GGA-PBEsol predicts that CdInAlTe4 [I-4] has a heat of formation of -0.4 eV/atom.
GGA-PBEsol gives Ba2SrCa [Cmmm] a heat of formation of 0.0 eV/atom.